DFT results

HfFeIrIn (space group F-43m), (110) biaxial strain, ε = -1.2%; OFR2; mean atomic volume: 15 A^3/atom
B2 AuMg (space group Pm-3m), (001) biaxial strain, ε = +2.25%; r²SCAN+SOC; calculated E_gap: 0.0 eV
NiCu4 (space group I4/m), (001) biaxial strain, ε = -2.4%; HSE06 (remark: without LO-TO splitting); highest Γ-point phonon frequency: 244 1/cm
Sc2RuNi (space group P4/mmm); HSE06; formation energy per atom: -0.7 eV atom⁻¹
Sr2AuAs (space group Fm-3m); LDA; calculated E_gap: 0.4 eV
Pb5Se4Te (space group R3m); r²SCAN+SOC; hole conductivity effective mass (directional harmonic mean): 1.027 mₑ
osmium monoboride (space group Immm); r2SCAN; calculated density: 15.90 g cm⁻³; average nearest-neighbor distance: 1.988 Å; cell parameter a: 2.923 Å; lattice constant b: 4.972 Å; c: 5.780 Å; average of the 6 shortest interatomic distances from the Os site: 2.208 Å
HfPd2Mg (space group P63/mmc); GAM; mean atomic volume: 18 A^3/atom